DFT results

| Crystal | Space group | Case | Functional | Result |
|---|---|---|---|---|
| trigonal ordered Ta0.5Nb0.5C | P-3m1, no. 164 | (10-10) face, film thickness 13.5 Å | PBE | workfunction 4.70 eV |
| monoclinic NaBiO2 | C2/c, no. 15 | - | PBE | shortest interatomic distance 2.140 Å |